1. gas-phase dissociative ionization e⁻ + TeH(tBu) → TeH + tBu⁺ + 2 e⁻: CCSD(T)//ωB97X-D3(BJ) (remark: not checked against measurements) 0 K thermochemical limit for the reaction 8.84 eV
2. Cl⁺ fragment ion production via e⁻ + PtOCl2 → PtOCl + Cl⁺ + 2e⁻ in the gas phase: ωB97M-V//ωB97X-D3(BJ) (remark: not checked against measurements; a ground state's spin is unsure; spin-contaminated) 0 K thermochemical limit for the reaction 15.06 eV
3. electron-impact ion-pair formation from gas-phase VOCl giving VO⁺ and Cl⁻: CCSD(T)//ωB97X-D3(BJ) (remark: not checked against measurements; some of this molecule's thresholds have a large triples correction) 0 K thermochemical limit for the reaction 8.21 eV
4. gas-phase dissociative ionization e⁻ + AlMe(tBu) → AlMe + tBu⁺ + 2 e⁻: CCSD(T)//ωB97X-D3(BJ) (remark: not checked against measurements) 0 K thermochemical limit for the reaction 8.13 eV
5. gas-phase electron-impact dissociative ionization Rh(N2) + e⁻ → Rh⁺ + N2 + 2e⁻: B2GP-PLYP-D3(BJ)//ωB97X-D3(BJ) (remark: not checked against measurements; an atom's spin-orbit lowering may be too small) 0 K thermochemical limit for the reaction 8.38 eV
6. gas-phase dissociative ionization e⁻ + i-C3F7I → CF3CICF3⁺ + F + 2 e⁻, parent molecule: heptafluoro-2-iodopropane: ωB97M-V//ωB97X-D3(BJ) 0 K thermochemical limit for the reaction 13.73 eV
7. electron-impact ion-pair formation from gas-phase SnCl3Br giving SnCl2Br⁺ and Cl⁻: ωB97M-V//ωB97X-D3(BJ) (remark: not checked against measurements) 0 K thermochemical limit for the reaction 8.47 eV
8. electron-impact ion-pair formation from gas-phase RuI(CO)3 producing RuI(CO)2⁻ and CO⁺: ωB97M-V//ωB97X-D3(BJ) (remark: not checked against measurements; unsure, as CCSD(T) disagrees) 0 K thermochemical limit for the reaction 12.91 eV
9. dissociative electron attachment to gas-phase GeFI yielding I⁻ and GeF: PBE0-D3(BJ)//ωB97X-D3(BJ) (remark: not checked against measurements) 0 K thermochemical limit for the reaction -0.03 eV
10. the gas-phase dissociative electron attachment e⁻ + YCl3(CO) → YCl3⁻ + CO: B2GP-PLYP-D3(BJ)//ωB97X-D3(BJ) (remark: not checked against measurements) 0 K thermochemical limit for the reaction -0.86 eV
11. the gas-phase ion-pair formation e⁻ + SnCl3(NMe2) → SnCl2(NMe2)⁺ + Cl⁻ + e⁻: ωB97M-V//ωB97X-D3(BJ) (remark: not checked against measurements) 0 K thermochemical limit for the reaction 7.70 eV
12. gas-phase dissociative ionization e⁻ + CNMe → CN⁺ + CH3 + 2 e⁻, parent molecule: methyl isocyanide: r2SCAN-D4//ωB97X-D3(BJ) 0 K thermochemical limit for the reaction 17.91 eV